Computed values

* cubic strontium yttrate (SrY2O4) (space group Fd-3m): DFT (PBEsol) m_e* 0.44 m_0